Simulation summary

| compound | case | method | remark | formation energy at the energetically preferred site for a hydroxyl beside a pair of trapped electrons, net charge -1 [eV] |
|---|---|---|---|---|
| hydrogen interstitial in low-density a-InGaZnO4 with a density of 5.53 g cm⁻³ | 168-atom sample no. 2, Fermi level at the conduction band minimum, against ½H2 | HISS | a learned potential made the glass; not checked against measurements; includes a lasting rearrangement of the glass | -0.01 |